Computed values

RPBE//rev-vdW-DF2 run on the reaction CH3CH(CH3)OH* → CH3CH(CH3)O* + H* on Mo(110) precovered with 2.7 CH2CHCH2 per nm², 1.12 nm² cell (remark: the barrier may be too high, as the path starts above the reactants' lowest state) finished: energy of the transition state less that on the clean surface, both relative to the gas = 0.69 eV